We ran DFT (r2SCAN) on the (101) surface of tetragonal BaCu$_{9}$Ge$_{4}$ [I4/mcm, No. 140] (top layer Ba, then Cu$_{2}$Ge and, on the other side, top layer Cu$_{2}$Ge, then Cu$_{2}$Ge and Cu) and found that its mean surface energy is 1.23 J/m² and its mean tensile surface stress averaged over directions is 1.0 N/m.
We ran hybrid DFT (HSE06) on a disordered solid solution of GaP$_{0.511}$Sb$_{0.489}$ [F-43m, No. 216] and found that its gaps to the conduction edge at other points (L) is 1.46 eV, its gaps to the conduction edge at other points (near k = (0.85, 0, 0)) is 1.59 eV and its gaps to the conduction edge at other points (near k = (0.35, 0.35, 0.35)) is 1.63 eV.
We ran hybrid DFT (HSE06) on a N-for-S substitution in CdI2-type hafnium disulfide and found that its transition level above valence band (0/-1) is 0.03 eV and its transition level below conduction band (0/-1) is 1.83 eV.
When the (100) surface of cubic ScCrF$_{6}$ [Fm-3m, No. 225] (top layer F, then ScCrF$_{4}$, from the bulk band edges) is calculated with hybrid DFT (HSE06), the electron affinity is 4.61 eV.
When a Mg-for-Pr substitution in tetragonal praseodymium oxybromide (PrOBr) [P4/nmm, No. 129] is calculated with r2SCAN+rVV10 with HSE06 band edges, the zero phonon line (electron capture at charge 0) is 4.81 eV, the relaxation energy (electron capture at charge 0) is 1.23 eV, the mean phonon energy (electron capture at charge 0) is 34 meV, the lower bound on the Huang Rhys factor (electron capture at charge 0) is 35.9, the classical barrier to nonradiative capture (electron capture at charge 0) is 2.62 eV and the emission peak if radiative (electron capture at charge 0) is 3.59 eV.
We ran DFT (r2SCAN) on the (100) surface of sigma-phase Nb$_{2}$Al (top layer Al, then 2 Nb) and found that its work function is 4.30 eV.
We ran DFT (r2SCAN) on the dilute limit of Cu doping in NiAs-type platinum monobismuthide [P6$_{3}$/mmc, No. 194] (remark: it replaces Pt; with a chemical potential of -0.28 eV for the replaced atom) and found that its heat of solution from its element is 0.46 eV.
When a Cl-for-O substitution in monoclinic TiSn$_{9}$O$_{20}$ [C2/m, No. 12] (4i site at (0.06, 0, 0.25)) is calculated with r2SCAN with HSE06 band edges (remark: further charges may be stable), the emission width at 300 K (hole capture at charge 0) is 0.60 eV.
We ran r2SCAN with HSE06 band edges on Zn on Ag's site in AgZn2InS4 [I-42m] (in the growth that favours it most) and found that its formation energy with Fermi level in mid gap is 0.02 eV.
We ran r2SCAN with HSE06 band edges on Li vacancy in LiN3 [C2/m] and found that its transition level above valence band (+1/-1) is 2.76 eV and its transition level below conduction band (+1/-1) is 2.26 eV.
When the (20-1) surface of monoclinic Y$_{2}$SnSe$_{4}$ [C2/m, No. 12] (top layer Se, then Y) is calculated with r2SCAN+rVV10, the tensile surface stress averaged over directions is 0.6 N/m.
We ran r2SCAN+U+rVV10 on the (001) surface of monoclinic iron(II) iodide (FeI$_{2}$) [C2/m, No. 12] (top layer I, then Fe) and found that its calculated gap at face is 2.32 eV.
We ran DFT (r2SCAN) on the (010) surface of orthorhombic SrAu$_{3}$In$_{3}$ [Pmmn, No. 59] (top layer a half layer of SrAuIn, then In) and found that its work function is 3.50 eV.
We ran r2SCAN with HSE06 band edges on a Si-for-vanadium substitution in orthorhombic AgMgVO$_{4}$ [Pnma, No. 62] (remark: further charges may be stable) and found that its emission width at 300 K (electron capture at charge 0) is 0.55 eV.
We ran r2SCAN+rVV10 on the (100) surface of C17H9Cl2NO3Pb [P-1] (ending in H over Cl, from the bulk band edges) and found that its electron affinity is 4.50 eV.
When a F-for-O substitution in double perovskite calcium magnesium tungstate (reduced coordinates (0.26, 0.72, 0.45), position 4e) is calculated with r2SCAN with HSE06 band edges (remark: further charges may be stable), the emission width at 300 K (hole capture at charge 0) is 0.72 eV.
When the (001) surface of AgTa2F12 [P-1] (ending in F over F and TaF, from the bulk band edges) is calculated with hybrid DFT (HSE06), the electron affinity is 7.60 eV.
When a native Te interstitial in tetragonal Ga$_{2}$TeS$_{2}$ [I4$_{1}$md, No. 109] is calculated with r2SCAN+rVV10 with HSE06 band edges (remark: further charges may be stable), the unpaired electrons (charge +2) is 0.00, the unpaired electrons (charge 0) is 0.00, the unpaired electrons (charge -1) is 1 and the unpaired electrons (charge -2) is 0.00.
We ran DFT (r2SCAN) on the (10-10) surface of hexagonal diiron silicide (Fe$_{2}$Si) [P-62m, No. 189] (top layer Fe, then Si, Fe and Fe$_{2}$Si) and found that its work function is 4.66 eV.
When a neutral vacancy on the Sc sublattice in orthorhombic Sc$_{2}$RhB$_{6}$ [Pbam, No. 55] (4g site at (0.06, 0.13, 0), under Sc-rich conditions) is calculated with DFT (r2SCAN), the unrelaxed formation energy is 4.26 eV and the change of net moment is 0.0 μB.
When the (01-2) surface of Pd(AsF6)2 [P-1] (ending in 2 F over 4 F) is calculated with r2SCAN+rVV10, the surface energy is 0.26 J/m2.
When the (210) surface of cubic perovskite SrNbO3 [Pm-3m] (ending in NbO2 over SrO and, on the other side, ending in SrO over NbO2) is calculated with DFT (r2SCAN), the mean surface energy is 1.41 J/m² and the mean tensile surface stress averaged over directions is 0.1 N/m.
We ran hybrid DFT (HSE06) on a Te-for-Sb substitution paired with a vacancy on the Sb sublattice in zinc-blende gallium antimonide [F-43m, No. 216] (remark: Te_Sb–v_Sb can rearrange into a lower defect) and found that its net spin moment (charge -2) is 0 μB.
We ran hybrid DFT (HSE06) on a Cl-for-O substitution in monoclinic Bi$_{2}$TeO$_{6}$ [P2$_{1}$/c, No. 14] (reduced coordinates (0.26, 0.78, 0.1), position 4e) and found that its transition level above valence band (+1/-1) is 3.00 eV and its transition level below conduction band (+1/-1) is 1.92 eV.